- RhCu5 in P4/mmm, No. 123, (101) facet, 10.0 Å film: optPBE-vdW vacuum work function 4.79 eV
- BaPd2Sb2, film with its surfaces parallel to the (100) planes, about 7 Å thick, with Cu for the outermost Pd: HSEsol vacuum work function 3.92 eV